Simulation summary

Mg on the Ga site paired with Ge on the Ga site in beta-Ga2O3 (charge +1, spin 1/2, on the Ga site with 4 O at a mean 1.84 Å and the Ga site with 6 O at a mean 2.00 Å, about C1 symmetry, nucleus: Ga with 4 O at 1.82 to 1.90 Å, 1.9 Å from the atom with the most spin, the higher in isotropic coupling's size of 2 such) was studied in DFT-HSE06 (remark: the isotropic part lacks core polarization), where its ⁶⁹Ga principal hyperfine coupling constant (smallest in magnitude) equals -55.4 MHz, its ⁶⁹Ga principal hyperfine coupling constant (second largest in magnitude) equals -56.7 MHz and its gallium-69 hyperfine parameter along the principal axis of strongest coupling equals -58.4 MHz.
Within rev-vdW-DF2, an ordered monolayer of the alcohol C4H10O (R-OH → RO* + H*, R = butyl, H* on a surface anion) on bare rutile TiO2(110) (5.23 molecules per nm², 2 per cell) (remark: not checked against measurements; sensitive to the slab's thickness; not every molecule is bonded to the surface; protons moved, so the layer isn't quite the equation's product) is found to have a SAM formation energy per molecule vs the unfunctionalized surface and gas-phase precursor (negative if exothermic) of -1.17 eV and an area-normalized reaction energy with respect to the uncoated substrate and the vapor (negative values favorable) of -6.1 eV/nm².
Within DFT-r2SCAN, SiO2 (space group P41212) (α-cristobalite structure, in tension along [110], other stresses relaxed) (remark: this method missed its lab check; the structure may change to another form before the highest stress; in r2SCAN an instability sets in before the peak) is found to have an ideal strength normalized by Young's modulus of 1.128.
Within r²SCAN+rVV10, the band of the antisymmetric Si-N stretch of NH bonded to two Si (one mode per cell) at the reacting site before the step N-H* + HfCl4 → N-HfCl3* + HCl on (0001) face of beta-Si3N4 carrying 6.0 NH2 sites and 6.0 NH sites per nm² (1.5 nm² cell) (remark: such values missed their lab check in r2SCAN+rVV10; less sure, as it couples to atoms that were held) is found to have a harmonic wavenumber of 950 cm^-1.
Within r²SCAN+rVV10//rev-vdW-DF2, CHOH adsorbed on CO-precovered Mo(321) with 9.0 CO per nm² (1.11 nm² cell) (remark: the same calculation in rev-vdW-DF2 missed its lab check on clean surfaces; the layer rearranges into a higher form than its reference, and a lower one may exist; the layer has a lower arrangement that the search missed; the search may have missed a lower arrangement of the layer) is found to have a reaction energy to form it from the gases CH4, H2O and H2 of 1.40 eV and a ΔΔE_ads vs. clean surface (positive = weaker binding) of 0.38 eV.
The band of the symmetric B-F stretch of F bonded to B (one mode per cell) at the reacting site before the step F* + BF2* → BF3 (earlier: BF3 dissociates at its bond to F) on Rh(111) (clean) (1.0 nm² cell) was studied in r²SCAN+rVV10 (remark: not checked against measurements), where its IR intensity per cell with the field normal to the surface equals 130 km/mol.
Within r²SCAN-D4/SMD//B3LYP-D4, the Si(OH)-Si bond at a vertex of a ten-atom silicon cage with H caps, as on Si(111), under aqueous H2O2/HCl oxidation (3 further explicit waters, etchant at 1 mol/L, its parts already together, an alternative to the lowest path found, one-step oxidation) (remark: this method missed its lab check) is found to have an activation free energy at 25 °C (largest rise from the reactants or any earlier minimum) of 74.2 kJ mol⁻¹.
An ordered monolayer of the thiol C11H22S (R-SH → RS* + ½ H2, R = undec-10-enyl) on pristine (100) face of TiN (4.48 molecules per nm², 2 per cell) was studied in BEEF-vdW on rev-vdW-DF2 geometries (remark: not checked against measurements), where its SAM formation energy per molecule vs the unfunctionalized surface and gas-phase precursor (negative if exothermic) equals -1.58 eV and its work function of the bare surface equals 3.14 eV.
Within PBEsol ΔSCF on r²SCAN+rVV10 geometries, a B atom (in BCl2; bonded to 2 Cl, and to Si of the surface) of the adsorbed product of the step Si-H* + BCl3 → Si-BCl2* + HCl on H-terminated Si0.5Ge0.5(100)-(2×1) (one H per dimer atom) (coverage 0.82 per nm²) (remark: not checked against measurements; one random arrangement of the alloy; the product may have lower forms; less sure, as electrons probably drifted into a level that the hole pulls down) is found to have a shift in B 1s core ionisation energy relative to boron attached to 3 Cl in BCl3 gas of -4.21 eV.
the 8-formula-unit perovskite BaZrO3 cell containing 1 Mg and 2 Nb in place of Zr atoms (lowest arrangement found, stress-free, space group P4/m) was studied in r²SCAN+rVV10 (remark: not checked against measurements; its symmetry isn't settled), where its average length of the bonds to zirconium equals 2.091 Å, its shortest Zr–ligand distance equals 2.050 Å, its Zr effective coordination number equals 6, its maximum displacement d_max of Zr from its ideal site equals 0.00 Å and its maximum displacement d_max of O from its ideal site equals 0.11 Å.
Within harmonic transition-state theory on optB88-vdW//rev-vdW-DF2, the decomposition of surface-bound RuOF4 to surface-bound RuF4 and O on Ru(0001) with 5.9 coadsorbed CH3 per nm² (1.02 nm² cell) (remark: the same calculation in rev-vdW-DF2 missed its lab check on clean surfaces' barriers; any barrier to entering the layer is left out; may be too fast, as any rise to the separated fragments isn't counted) is found to have a decadic logarithm of the reactive sticking coefficient at 300 °C in the absence of blocking by the layer of 0.0.
Within DD-PBE0 on HSE06 geometries, a Si-on-C antisite paired with Mg on the Si site in 4H-SiC (space group #186) (4H polytype, charge +1, spin 1/2, on the hexagonal site of Si and the quasi-cubic site of C, about Cs symmetry, nucleus: C with 4 Si at 1.88 to 1.90 Å, 3.24 Å from the atom with the most spin, mean of 2 alike) (remark: this charge is never the stable one) is found to have an isotropic ¹³C hyperfine coupling constant of 20.7 MHz, a dipolar ¹³C hyperfine coupling constant T (A∥ = a_iso + 2T) of 6.27 MHz and a Voronoi spin population of the atom of 0.060 electrons.
Within HSE06 ΔSCF on r²SCAN geometries, the nearest metal to an H on metal at interstitial H (charge -1) in amorphous oxide with a metal composition of In:Ga:Zn = 2:1:3 (remark: not checked against measurements; a learned potential made the glass; without the cell's charged background, about 0.2 eV higher per unit of positive charge; some sites aren't minima in HSE06; some sites include a lasting rearrangement of the glass; most sites probably have a lower form) is found to have a Zn 2p XPS binding-energy shift from the element's average in the defect-free film (mean over 17 Zn-occupied sites) of 0.10 eV, a min. ΔBE(Zn 2p) (17 Zn sites, vs. mean Zn BE of the defect-free film) of -0.57 eV and a maximum ΔEB(Zn 2p) over 17 Zn-occupied sites, referenced to the mean for Zn in the defect-free film of 0.66 eV.
Within DFT-PBEsol, the alpha-PbO2-type polymorph of TiO2 with 1 indium and 1 tantalum co-substituted for titanium in every 16 formula units (lowest arrangement found, stress-free) (remark: the same calculation in r2SCAN+rVV10 missed its lab check; the rutile cell can't hold a distortion that may lower it; these methods wrongly put other TiO2 phases below rutile; the α-PbO2-type cell's phonons weren't tested) is found to have a ΔE vs. rutile of -29.9 meV per formula unit.
Within binary-encounter-Bethe (BEB) theory on G0W0 levels//ωB97X-D3(BJ), gaseous SiF(OMe) (name: fluoro(methoxo)silicon) (remark: this method missed its lab check) is found to have a σ_max (total electron-impact ionization) of 8.65 Å².
Within DFT-r2SCAN, an O atom (bonded to 2 In and 2 Zn; 3.42 Å from the defect) at an O vacancy with one H 2.5 Å away (charge -1; as H on metal; the missing O was bonded to 2 In and 2 Zn; the metals nearest to the vacant site are In at 1.6 Å, In at 1.9 Å, In at 2.5 Å, Zn at 2.5 Å and Zn at 2.8 Å) in amorphous oxide with a metal composition of In:Ga:Zn = 5:1:6 (remark: not checked against measurements; a learned potential made the glass; it may ionize in a larger cell; metals trap two of the electrons, and in HSE06 such forms are almost never as stable as charge +1; includes a lasting rearrangement of the glass; without the cell's charged background, about 0.2 eV higher per unit of positive charge; with the core hole its sign may differ) is found to have an initial-state O 1s core-level binding energy shift relative to the O average in the defect-free film of 0.10 eV and an initial-state O 1s core-level binding energy shift relative to the same atom in the defect-free structure of -0.05 eV.
Within binary-encounter-Bethe (BEB) theory on G0W0 levels//ωB97X-D3(BJ), gaseous SiCl2(OH)2 (name: dichlorodihydroxysilane) (remark: not checked against measurements) is found to have a total electron-impact ionization cross section at 100 eV of 12.5 Å², a total electron-impact ionization cross section at 200 eV of 10.1 Å², a total electron-impact ionization cross section at 500 eV of 5.98 Å² and a total electron-impact ionization cross section at 1000 eV of 3.63 Å².
An O self-interstitial paired with La on the Al site in alpha-Al2O3 (space group #167) (charge 0, atom: O with 1 O at 1.44 Å, 2 Al at 1.83 to 1.97 Å and 1 La at 2.51 Å, bonded to the defect's own O) was studied in HSE06 ΔSCF on r²SCAN geometries (remark: such values missed their lab check), where its change in oxygen 1s binding energy from its perfect-crystal value equals 1.60 eV.
Y on the Al site paired with Be on the Al site in AlN (charge 0, spin 1/2, about C1 symmetry) was studied in DD-PBE0 on HSE06 geometries, where its total spin population on the Al atoms equals 0.01 electrons, its total spin population on the Be atoms equals -0.01 electrons, its total spin population on the N atoms equals 0.94 electrons and its total spin population on the Y atoms equals 0.06 electrons.
the third transition state in the aqueous cleavage of the Si-O bond of Si(OH)3-OAs(OH)2 (a cluster model of arsenic-doped oxide) by HF with HCl (3 further explicit waters, etchant at 1 mol/L, its parts already together, associative path; at this point: H transfer) was studied in B3LYP-D4/C-PCM, where its Si–O distance to the leaving group equals 1.872 Å and its imaginary-mode frequency νi (magnitude) equals 295 cm^-1.
Within r²SCAN+rVV10, EtOH adsorbed on graphite(0001) (coverage 0.77 per nm², intact) is found to have an energy of adsorption, negative when adsorption is favorable of -0.32 eV.
the reaction SiH3N(CH3)2* → SiH2N(CH3)2* + H* on Si-terminated Mo3Si(110) precovered with 17.7 Mo per nm² (1.35 nm² cell) was studied in optB88-vdW//rev-vdW-DF2 (remark: the same calculation in rev-vdW-DF2 missed its lab check on clean surfaces' barriers; it may split as it lands; the saddle is mainly another motion than the bond's breaking), where its intrinsic activation energy of the surface step, from the adsorbed reactant equals 0.41 eV.
Vacancy-assisted Bi migration in VN (space group #187) (on V's site, paired with a vacancy of V) was studied in RPBE on r²SCAN geometries (remark: not checked against measurements; a structure wasn't relaxed in its final electronic state), where its solute–vacancy binding energy (positive = attractive) equals 1.10 eV.
a regular Si atom (as a self-trapping site) near the interface of HfO2/SiO2 on Si(110) (2.4 Å into the amorphous SiO2 from interface 1, the upper (110) face of Si against SiO2, at a site bonded to 4 O) was studied in HISS (remark: one site in one model; shallow levels aren't counted), where its stable charge state throughout the Si band gap equals 0.00 e.
Within r²SCAN+rVV10//rev-vdW-DF2, the reaction HCl* → Cl* + H* on Al/Co-terminated CoAl(110) precovered with 7.7 Cl per nm² (0.91 nm² cell) (remark: not checked against measurements; the slab's lower magnetic state isn't used) is found to have a reaction energy with each species adsorbed separately of -1.36 eV.
The band of the antisymmetric N-C stretch of CH2 bonded to C and N (mixed with the rock of CH3 bonded to C; rock of CH2 bonded to C and N; 6 modes per cell) at the reacting site after the step Si-H* + Hf(NEt2)4 → Si-Hf(NEt2)3* + HNEt2 on Si(100)-(2×1), with one H on each dimer atom (1.2 nm² cell) was studied in DFT-PBEsol (remark: not checked against measurements; the product may have lower forms), where its IR intensity per cell with the field normal to the surface equals 34 km/mol.
fcc Ir Σ9 (114)[1-10] symmetrical tilt grain boundary with Ru impurity (one solute atom per 1.25 nm²) was studied in DFT-PBEsol (remark: only its sign in r2SCAN was checked against measurements; the parted cell's thin grains changed as it relaxed), where its Rice-Wang embrittlement energy per solute atom, signed negative for embrittlers and positive for cohesion enhancers, solute at its lowest-energy site on either fracture surface equals -0.10 eV.
Within B3LYP-D4/C-PCM, the wet chemical oxidation of the Si-Ge bond in SiGe (cluster model SiH2(GeH3)-GeH3) by aqueous HOCl (3 further explicit waters, etchant at 1 mol/L, one-step oxidation) (remark: this method missed its lab check; only the oxidant's O transfer was searched, and its Cl transfer may be much faster; ωB97M-V's barriers for Ge and SiGe are far above those from measured etch rates) is found to have a rise in G at 25 °C evaluated between the same two points as the ωB97M-V barrier of 91.2 kJ mol⁻¹.
A C atom (bonded to 2 C and O) of intact adsorbed phenol on bare, unpassivated (110) NiAl (coverage 1.08 per nm²) was studied in PBEsol ΔSCF on r²SCAN+rVV10 geometries (remark: its lab check passed, but had no case like this), where its EB(C 1s) (EF = 0, calibrated to one experimental line) equals 286.34 eV.
Within optB88-vdW//rev-vdW-DF2, the reaction SiH3CH3* → CH3* + SiH3* on Si-terminated NiSi2(111) precovered with 1.7 PF3 per nm² (1.15 nm² cell) (remark: not checked against measurements; an adsorbed state may be short-lived) is found to have a reaction energy with each species adsorbed separately of -0.93 eV.
a bilayer of GaSe-type Ga2SSe (S-Ga-Ga-Se from the bottom) on ZrS2 in AbC BccB stacking (sites lettered from the bottom, anions in capitals, strained to a common lattice) was studied in rev-vdW-DF2 (remark: not checked against measurements), where its VBM relative to the vacuum level above equals -6.002 eV and its conduction band edge with respect to the vacuum level above the slab equals -5.191 eV.
Within rev-vdW-DF2, the reaction AlH3(N(CH3)3)* → AlH2(N(CH3)3)* + H* on Al-terminated Al3Ta(110) precovered with 7.2 Cl per nm² (1.4 nm² cell) (remark: the layer has a lower arrangement that the search missed; the surface itself rearranges; may include a further rebuilding of the surface) is found to have a breaking Al-H bond distance at the TS of 2.29 Å, a ν‡ (magnitude of the imaginary frequency, fixed slab) of 373 cm^-1, a net QTAIM charge on the adsorbate in the transition state of -0.48 e and a ΔE_ZPE‡ for the forward reaction of -0.04 eV.